DFT results

Q: What does PET-OMat-S+D3(BJ) (machine-learned potential) give for TiBrCl (Cm, No. 8)?
A: The average volume per atom is 20.8 Å³ per atom.